Computed values

| Crystal | Symmetry | Method | Theoretical energy gap [eV] |
|---|---|---|---|
| CuNbS₂ | P6̄m2 | HSE06 with spin-orbit coupling | 0.3 |